Computed values

* Cs3At2IBr3Cl3 in Cm: DFT (PBEsol) volume 37.4 Å3/atom
* Zn2PtY3 in No. 164: PET-OMat-S (machine-learned potential) Hill shear modulus 29.24 GPa, Young's modulus (Voigt–Reuss–Hill average) 77.62 GPa, second-order elastic constant C11 119.0 GPa, second-order elastic constant C12 61.08 GPa, second-order elastic constant C13 47.18 GPa, second-order elastic constant C33 125.1 GPa
* TaWMo2S8 in P3m1, +0.5% biaxial strain in the (0001) plane: rVV10 theoretical Eg 0.00 eV
* BiCa2K2As in No. 99: rMS-RPBEl formation energy -0.75 eV atom⁻¹
* Pt2Mo-type VNi2 in Immm, +2% uniaxial strain along [001]: MEAM (force field) (remark: doubtful: it relaxed to a cell whose proportions differ from the given one's by over 8%) strain energy 3.644 meV/atom, uniaxial stress (tension positive) 4.772 GPa
* CdPb6Se7 in No. 139, biaxially strained by -1% in the (110) plane: GFN1-xTB (tight binding) strain energy 3.692 meV/atom, average in-plane stress (tensile positive) -2.373 GPa
* Ti4CN3 in No. 38: SevenNet-l3i5 (machine-learned potential) lowest Γ-point phonon frequency excluding acoustic modes (imaginary reported as negative) 117.0 cm-1
* Cd2MnS3 in P63mc: HSE06 hybrid DFT (remark: not the ground state) volume 24.6 Å3/atom
* Rh2NiTi3 in No. 123: HISS theoretical Eg 0.00 eV
* RuPt in P4/mmm: DFT (PBEsol) volume 14.1 Å3/atom
* Y2SiSe in No. 166, constrained to the Sc2SiSe lattice: r2SCAN meta-GGA bulk resistivity at room temperature 23.0 μΩ·cm
* PtSbSe in No. 31: rev-vdW-DF2 DOS near EF (about ±0.2 eV) 0.497 states/eV per atom
* β-MgAgSb in P4/nmm, +0.75% biaxial strain in the (100) plane: HSE06 hybrid DFT DOS near EF (about ±0.2 eV) 0.107 states/eV per atom, strain energy 0.891 meV/atom, average in-plane stress (tensile positive) 0.851 GPa
* YRuPdSi2 in I-4m2: r2SCAN meta-GGA density ρ 7.084 g/cm^3, avg. NN distance rNN 2.549 angstrom, a-axis length 4.059 angstrom, c 10.04 angstrom, ⟨dNN⟩ (Pd site, 4-fold coordination) 2.407 angstrom
* HgNiPt4 in No. 123: DFT (PBEsol) DOS near EF (about ±0.4 eV) 1.051 states/eV per atom, spin polarization P close to the Fermi level -16.11 %, maximum zone-centre vibrational frequency of the computational cell 242.8 cm-1, largest on-site spin moment 0.758 μB
* Ga3BP3Bi in No. 38: PET-OMat-S (machine-learned potential) volume 21.0 Å3/atom
* MgPbSn2Te4 in P2/m: DFT (PBEsol) bulk modulus 47 GPa
* GeSiC in No. 8: HSE06 hybrid DFT DOS near EF (about ±0.2 eV) 0.056 states/eV per atom
* TiHf3CN3 in No. 47: DFT (PBEsol) volume 11.1 Å3/atom
* ordered Mn2Ga0.5Al0.5 in No. 65, biaxially strained by -2.4% in the (001) plane: r2SCAN meta-GGA (remark: without LO-TO splitting) highest Γ-point phonon frequency 401 cm-1
* W2Ti2CN3 in No. 25: PET-OMAD-S (machine-learned potential) lowest Γ-point phonon frequency excluding acoustic modes (imaginary reported as negative) 106.7 cm-1
* Ni5Mo in No. 189: HSE06 hybrid DFT (remark: without LO-TO splitting) highest Γ-point phonon frequency 292 cm-1
* TaSr2NO3 in No. 63: MACE-MPA-0 (machine-learned potential) bulk modulus 120 GPa
* Co2Mn2YLaSb4 in No. 21: PBEsol+SOC magnetic moment per atom 0.70 Bohr magnetons per atom
* ZnIr2Y2 in No. 71: r2SCAN meta-GGA density ρ 10.46 g/cm^3, avg. NN distance rNN 2.722 angstrom, a-axis length 4.127 angstrom, cell length b 5.830 angstrom, c 8.282 angstrom, ⟨dNN⟩ (Ir site, 10-fold coordination) 2.878 angstrom
* GaAg2BO4 in No. 82, biaxially strained by +1.5% in the (001) plane: N12-SX theoretical Eg 1.94 eV
* ordered PbGe0.75Sn0.25 in No. 160: DFT (PBEsol) lowest Γ-point phonon frequency excluding acoustic modes (imaginary reported as negative) 16.86 cm-1
* Ce2N2Se in No. 164, biaxially strained by -3% in the (0001) plane: PET-OMat-S (machine-learned potential) (remark: without LO-TO splitting) highest Γ-point phonon frequency 434 cm-1
* Ga2O3 in C2/m: r2SCAN meta-GGA theoretical smallest valence-to-conduction band gap at the same k-point 2.043 eV; vs measured: Ga2O3 (β, C2/m): smallest direct gap = 4.9 eV (ARPES)
* Co2ZrP2 in No. 164, under 3 GPa: HSE06 hybrid DFT (remark: without LO-TO splitting) highest Γ-point phonon frequency 429 cm-1
* Ta2VCo2Mo in C2/m: r2SCAN+rVV10 formation energy -0.07 eV atom⁻¹
* BaSrCa2Sn2 in Pmn21: DFT (PBEsol) formation energy -0.72 eV atom⁻¹